Formula & Symmetry & System & Theory & Remark & Result \\
\hline
Ag$_2$GeTe$_3$ & Cmc2$_1$ & - & GGA-PBEsol & - & bulk modulus K 48 GPa \\
Mg$_2$Al$_2$Se$_3$Te$_2$ & P-3m1 & - & r²SCAN+D3(BJ) & without LO-TO splitting & maximum zone-center phonon frequency (no LO-TO splitting) 477 cm⁻¹ \\
3R-zinc indium sulfide & - & under biaxial strain of +1.5% in the (0001) plane, other dimensions fixed & rVV10 & - & lowest q = 0 optical phonon frequency ν$_{opt}$ (minus sign if imaginary) 31.18 cm⁻¹ \\
LiSrP & P6$_3$/mmc & - & HSE & - & calculated minimum direct energy gap 2.174 eV \\